At the B3LYP level, Cs2HfI6 (space group Fm-3m, no. 225) shows a computed widest gap near the Fermi level of 3.514 eV and a computed gap between filled and empty levels of 3.514 eV. At the r2SCAN level, InGa2N3 (space group P3m1, no. 156) shows a computed widest gap near the Fermi level of 0.659 eV and a computed gap between filled and empty levels of 0.659 eV. According to HSE03, NbPO5 (space group P4/nmm, no. 129) has a computed widest gap near the Fermi level of 4.490 eV and a computed gap between filled and empty levels of 4.490 eV. According to HSE06, a neutral Sr monovacancy (V_Sr) (6-fold site) in Sr2SbCl (space group P3m1, no. 156) (36 atoms/cell) has a computed widest gap near the Fermi level of 1.271 eV, a computed gap between filled and empty levels of 0.562 eV, a net spin moment of the cell of 2 μB and a largest spin moment on one atom of 0.227 μB. According to HSE06@PBE, a neutral Li interstitial in magnesite (MgCO3) (space group R-3c) (40-atom cell) has a computed widest gap near the Fermi level of 3.391 eV, a computed gap between filled and empty levels of 2.952 eV, a net spin moment of the cell of 1 μB and a largest spin moment on one atom of 0.244 μB. At the PBEsol0 level, Ga substituting for Zn (site 2 of 4) in Mg2Zn4S3Se3 (space group P3m1) (1 in 12) shows a computed widest gap near the Fermi level of 1.732 eV and a computed gap between filled and empty levels of 0.000 eV. According to HSE06, Hf3ZrS8 (space group P-3m1) has a computed widest gap near the Fermi level of 1.657 eV and a computed gap between filled and empty levels of 1.657 eV. According to HSE06, HfZrGe2O8 (space group I-4m2, no. 119) has a computed widest gap near the Fermi level of 6.005 eV and a computed gap between filled and empty levels of 6.005 eV.